| Crystal | Space group | System | Functional | Remark | Result | measured |
|---|---|---|---|---|---|---|
| Ti5CN4 | I4/m, tetragonal | +1.6% biaxial strain in the (001) plane, other dimensions held | r2SCAN | - | DOS within ~0.2 eV of EF 0.398 states/eV per atom; E(ε) − E(0) 9.613 meV/atom; average of the two in-plane principal stresses (tension taken as positive) 10.06 GPa | - |
| B2NSb | P-4m2, tetragonal | - | WC | - | DOS within ~0.2 eV of EF 0.354 states/eV per atom; ⟨vF⟩ 6.454 10⁵ m/s | - |
| AlMo | P4/mmm, tetragonal | - | PBE | - | DOS within ~0.2 eV of EF 0.692 states/eV per atom; ⟨vF⟩ 6.603 10⁵ m/s | - |
| Pt4SiGe3 | Pm, monoclinic | +3% biaxial strain in the (100) plane, other dimensions held | LDA+SOC | - | DOS within ~0.2 eV of EF 0.321 states/eV per atom | - |
| MoNbS4 | Cmmm, orthorhombic | - | PBEsol | - | DOS within ~0.2 eV of EF 0.655 states/eV per atom | - |
| Pb4C3Ge | P-4m2, tetragonal | at 2 GPa | r2SCAN | doubtful | DOS within ~0.2 eV of EF 0.161 states/eV per atom | - |
| Ca2PbSn5 | Pmmm, orthorhombic | +3% shear strain between [100] and [001] | PBEsol | - | DOS within ~0.2 eV of EF 0.369 states/eV per atom; shear stress 0.961 GPa | - |
| LaPt2GeSi | Pmm2, orthorhombic | - | PBEsol | - | DOS within ~0.2 eV of EF 0.532 states/eV per atom | - |
| W | - | - | LDA | - | DOS within ~0.2 eV of EF 0.473 states/eV per atom; ⟨vF⟩ 8.515 10⁵ m/s; G_Hill 157.9 GPa; E_VRH 411.1 GPa; C11 582.4 GPa; C12 226.5 GPa | shear modulus 150 GPa (soft), Young's modulus 411 GPa (isotropic), C11 533 GPa (bcc), C12 198 GPa (bcc) |
| SrTaP2I | Ima2, orthorhombic | - | LAK | - | DOS within ~0.2 eV of EF 0.236 states/eV per atom | - |
| WMo2 | Fmmm, orthorhombic | +1.5% biaxial strain in the (001) plane | PBE | - | DOS within ~0.2 eV of EF 0.561 states/eV per atom; ⟨vF⟩ 7.307 10⁵ m/s; E(ε) − E(0) 9.539 meV/atom; average of the two in-plane principal stresses (tension taken as positive) 6.433 GPa | - |
| Cu2CdZnO4 | Pm, monoclinic | - | PBEsol | - | DOS within ~0.2 eV of EF 0.759 states/eV per atom | - |
| TaN | P63/mmc | on the lattice of TcN | LDA | - | DOS within ~0.2 eV of EF 0.240 states/eV per atom; ⟨vF⟩ 5.176 10⁵ m/s | - |
| A15 Mo3Os | Pm-3n | +2.4% biaxial strain in the (001) plane | optB86b-vdW | - | DOS within ~0.2 eV of EF 1.098 states/eV per atom; E(ε) − E(0) 30.05 meV/atom; average of the two in-plane principal stresses (tension taken as positive) 12.57 GPa | - |
| diamond cubic Pb | - | - | LDA | - | DOS within ~0.2 eV of EF 0.287 states/eV per atom; ⟨vF⟩ 8.042 10⁵ m/s | - |
| Co2HfPt2 | I4/mmm, tetragonal | - | LDA (VWN) | - | DOS within ~0.2 eV of EF 0.926 states/eV per atom; spin polarisation in the vicinity of the Fermi level -50.05 %; maximum local spin moment 1.535 μ_B | - |